Computed values

- strontium copper germanide (SrCu3Ge) in P4/nmm: r2SCAN real part of the dielectric constant at a wavelength of 633 nm -9.0, optical dielectric constant (imaginary part, 633 nm) 18